Computed values

formula & system & functional & remark & log10 D (cm²/s) at 100 °C, q = +1 & log10 D (cm²/s) at 200 °C, q = +1 & log10 D (cm²/s) at 300 °C, q = +1 & log10 D (cm²/s) at 400 °C, q = +1 \\
\hline
hydrogen interstitial in low-density a-InGaZnO$_{4}$ with a density of 4.75 g cm⁻³ & sample mean & DD-PBE0 + transition-state theory with r2SCAN prefactors & a learned potential made the glass; the activation energy is too high, to judge by measurements & -22.3 & -17.9 & -15.1 & -13.1 \\